Task: estimate the WC result for a neutral Ir vacancy in RhIrO4 (space group Cmmm) (24-atom cell, from the pure elements) (remark: doubtful: it includes the strain energy of another functional's geometry).
Answer: E_f 4.55 eV

Q: What does LDA give for a two-dimensional crystal of β-magnesium dichloride (space group P-3m1) (4-layer slab)?
A: The CBM depth below vacuum is 2.90 eV.

Task: estimate the GGA-PBEsol result for a Sc substitutional on Ti (site 1 of 3) in WTi3Si4 (space group Pmm2) (site fraction 1/12).
Answer: substitutional energy 0.50 eV

Q: What does GGA-PBEsol give for the (10-10) surface of Au2CuSn3 (space group P-3m1) (7.4 Å film)?
A: The density of states within about 0.2 eV of the Fermi energy is 0.558 states/eV per atom.

Q: What does SevenNet-l3i5 (machine-learned potential) give for LuGaB4 (space group Cmmm)?
A: The volume is 10.1 Å³/atom.

Task: estimate the LDA result for a two-dimensional crystal of WReMoS6.
Answer: work function 4.10 eV

Task: estimate the GGA-PBE result for a neutral Pd vacancy defect in Ti2IrPdSi4 (space group Pm) (32-atom host supercell).
Answer: density of states within about 0.4 eV of the Fermi energy 0.530 states/eV per atom

Task: estimate the GGA-PBE result for AlGa2B3N3P3 (space group P31m).
Answer: calculated band gap 0.71 eV

Q: What does vdW-DF-cx give for RhCo(11-20) surface (space group P-6m2) (7.9 Å thick) (remark: doubtful: it includes the strain energy of another functional's geometry)?
A: The surface energy γ is 3.09 J m⁻².

Q: What does HSE give for ordered Sn0.5Ge0.5O2(001) surface (space group P21/c) (10.2 Å thick)?
A: The VBM depth below vacuum is 8.57 eV.

Task: estimate the WC result for FeB-type hafnium monosilicide(100) surface (space group Pnma) (3.4 Å thick) (remark: doubtful: it includes the strain energy of another functional's geometry).
Answer: surface energy γ 2.60 J m⁻²

Q: What does LDA give for neutral Te on the S site in Hg2ZnSTe2 (space group Imm2) (30-atom supercell, elemental reference states)?
A: The E_f is 0.41 eV.

Q: What does rev-vdW-DF2 give for ordered W0.5Mo0.5O3 (space group Pm) (remark: doubtful)?
A: The CBM effective mass is 0.73 m₀.

Q: What does GGA-PBEsol give for a (100) thin film of ordered NiGe0.5Si0.5 (around 9 Å in thickness)?
A: The unit-cell parameter a is 4.527 Å, the b is 4.601 Å, the ⟨d_NN⟩ is 2.330 Å and the distance between the outermost atomic planes is 8.052 Å.

Q: What does r²SCAN give for a neutral Sc vacancy defect in LaScAl2O6 (space group Imm2) (40-atom supercell, elemental reference states)?
A: The E_f is 12.49 eV.

Task: estimate the GGA-PBEsol result for TiMoN (space group P3m1).
Answer: bulk modulus K 246 GPa

Q: What does GGA-PBEsol give for In2AlNSb2 (space group I-4m2)?
A: The density of states within about 0.2 eV of the Fermi energy is 0.342 states/eV per atom.

Q: What does GGA-PBE give for a neutral Hf vacancy defect in ordered Hf0.5Zr0.5O2 (space group Cmmm) (24-atom host supercell) (remark: doubtful)?
A: The net spin magnetization integrated over the cell is 4 μ_B.

In experiments on bulk NaNO2 (Imm2), the optical gap is 3.14 eV (single crystal, 298 K, approximate, optical absorption edge).
Q: What does HSE06@PBE give for ferroelectric sodium nitrite(010) surface (5.5 Å thick)?
A: The calculated band gap is 4.54 eV.

Task: estimate the WC result for Sb substituting for Zn in CuZnSTe (space group R3m) (25% Sb).
Answer: density of states within about 0.4 eV of the Fermi energy 0.415 states/eV per atom

Q: What does GGA-PBEsol give for β-gold monoselenide(010) surface (space group C2/m) (3.7 Å thick)?
A: The work function is 4.39 eV.

Task: estimate the GGA-PBE result for ordered Ta0.5Nb0.5N(100) surface (space group Imm2) (7.4 Å thick).
Answer: ⟨d_NN⟩ 2.147 Å, z_max − z_min of the slab's atomic positions 5.766 Å and shortest interatomic distance d_min 2.050 Å

Task: estimate the r²SCAN result for Hf2ZrSi3N8 (space group P1).
Answer: hole effective mass (harmonic mean over directions) 1.615 m₀

Task: estimate the LDA result for AlBNAs(11-20) surface (space group R3m) (6.5 Å thick).
Answer: calculated band gap 1.14 eV